Simulation summary

Ti6ZnBi (P-6m2), Pb dopant on a Bi site (PbBi), 1 in 6 / PBEsol (remark: doubtful: the average over energy may be far from the value at the Fermi level itself, and can even change the other way) / D(E) averaged from about 0.4 eV below to about 0.4 eV above E_F: 1.197 states/eV per atom
LaScTiRuO6 (R3) / MACE-MPA-0 (machine-learned potential) (remark: doubtful: the cell and its end members may not have kept one structure) / formation energy referenced to the R3 phases of LaScTi2O6 and LaScRu2O6: -57.06 meV/atom
RhZnSb (110) surface (F-43m), 8.6 Å film / r2SCAN / WF: 4.64 eV
La4Au2Ag3 (P-3m1), (10-10) surface, 8.8 Å film / PET-OMAD-S (machine-learned potential) / surface energy: 0.98 J/m²
CaCuBi (P63mc), (10-10) surface, 4.0 Å film / r2SCAN / surface energy: 0.77 J/m²
Ta3Al (001) surface (Cmcm), 7.0 Å film / r2SCAN / WF: 4.79 eV
Os5Ru4As6 (R3) / r2SCAN+SOC (remark: doubtful: it includes the strain energy of another functional's geometry) / ΔH_f: 0.22 eV atom⁻¹
Au3In3Sb (R-3), Pb dopant on an In site (PbIn), 1 in 12 / HSE06 / D(E) averaged from about 0.4 eV below to about 0.4 eV above E_F: 0.319 states/eV per atom
ZrRhCuSi2 (I-4m2), (100) surface, 5.6 Å film / PBEsol / WF: 4.51 eV
K3CuC4N4 (R3c), neutral K self-interstitial (K_i), 48-atom cell, from the pure elements / LDA (remark: doubtful: it includes the strain energy of another functional's geometry) / E_form: 1.07 eV
WMo2Ge4Si2 (Fmm2) / OFR2 / D(E) averaged from about 0.4 eV below to about 0.4 eV above E_F: 0.194 states/eV per atom
Bi3SbSeTe5 (Cm), neutral vacancy on the Bi sublattice (VBi) (site 2 of 3), 30-atom cell / r2SCAN+D3(BJ) (remark: doubtful: the moment doesn't fit the electron count, so bands are partly filled on this k-mesh) / total spin moment per cell: 1.272 Bohr magnetons / maximum spin magnetic moment on a single atom: 0.193 Bohr magnetons
Ti4Co5Cu (P4/mmm) / HSE06 (remark: doubtful: it includes the strain energy of another functional's geometry) / ΔH_f: -0.01 eV atom⁻¹
Fr2TlRhF6 (110) surface (Fm-3m), 13.1 Å film / r2SCAN / calculated electronic band gap: 2.01 eV
LiBaBi (P63/mmc), S dopant on a Bi site (SBi), 1 in 8 / r2SCAN / energy of substitution: -0.58 eV
NpIr2Si2 (P4/nmm) / PBEsol (remark: not the ground state) / D(E) averaged from about 0.4 eV below to about 0.4 eV above E_F: 1.616 states/eV per atom / spin polarization near the Fermi level: 67.31 % / maximum spin magnetic moment on a single atom: 3.311 Bohr magnetons
CaPtAl (010) surface (Pbcm), 7.5 Å film / HSE06 / WF: 3.21 eV
ZrAu2Al (110) surface (Fm-3m), 7.0 Å film / optPBE-vdW / D(E) averaged from about 0.2 eV below to about 0.2 eV above E_F: 0.768 states/eV per atom
ScIn2N3 (010) surface (Immm), 7.0 Å film / PBEsol / ionization energy: 4.24 eV
Ta3Nb2Mo2P7 (P3m1), neutral vacancy on the P sublattice (VP) (site 6 of 7), 42-atom cell, from the pure elements / PET-MAD-S 1.6 (machine-learned potential) / E_form: 3.88 eV
BaSi4O9 (P-6c2) / r2SCAN+rVV10 / ΔH_f: -3.15 eV atom⁻¹
Ti13Nb3 (Amm2) / PBEsol / D(E) averaged from about 0.4 eV below to about 0.4 eV above E_F: 1.438 states/eV per atom
Y6As5Bi (C2/m) / r2SCAN / lattice parameter a: 7.243 Å / b: 12.53 Å / lattice constant c: 7.233 Å / theoretical density: 5.993 g/cc / nearest-neighbor distance averaged over all atoms: 2.896 Å / β (conventional cell): 109.5 deg
CaPS3 (C2/m), two-dimensional (2D) nanosheet, 1 layer / HSE06+D3(BJ) / ionization energy: 7.61 eV